| Compound | Symmetry | Method | Remark | Result |
|---|---|---|---|---|
| rhombohedral EuSi(BO3)2 | R-3 | r2SCAN | - | E_f -2.86 eV/atom |
| cubic K2PdBr6 | - | DD-r2SCANH with spin-orbit coupling | - | computed band gap 1.56 eV |
| tetragonal NaTmF4 | P4/nbm | r2SCAN | 4f moments left out | magnetic moment per atom 0.00 μ_B/atom |
| cubic Co2OsSi | F-43m | r2SCAN | - | ρ 11.83 g/cc; decomposition energy (negative if stable) 128 meV atom⁻¹; E_coh per atom 5.67 eV/atom; total density of states (TDOS) at EF 0.69 per eV per atom |